First-principles data

| compound | case | method | mean bond length from Sc to the ligand's O [Å] | mean bond length from Sc to water [Å] | number of hydrogen bonds donated to the outer waters | number of hydrogen bonds accepted from the outer waters |
|---|---|---|---|---|---|---|
| [Sc(H3SiO4)(H2O)5]2+ (solvent: water) | octahedral, singlet, ligand bound by 1 O, protonated at O ×3; ligand, in any protonation state: silicate | B3LYP-D4/C-PCM with 12 explicit outer waters | 1.956 | 2.177 | 11 | 4 |